| Crystal | Space group | Theory | Average DOS within approximately ±0.2 eV of the Fermi level [states/eV per atom] |
|---|---|---|---|
| CsPtF$_6$ | R$\bar{3}$m, no. 166 | WC | 1.584 |